Calculated properties

| crystal | case | method | remark | ε(0/-1) − E_VBM, a-GeO2 [eV] | conduction band minimum of amorphous GeO2 minus the (0/-1) charge transition level [eV] |
|---|---|---|---|---|---|
| interstitial H near the interface of GeO2 on Ge(111) | 1.5 Å into the amorphous GeO2 from interface 1, bonded to 1 O at charge +1, bonded to 1 O at charge -1 | HSE06 | one site in one model; the H stays a proton, with its electrons on the stack's own atoms; this method missed its lab check | 3.95 | 1.23 |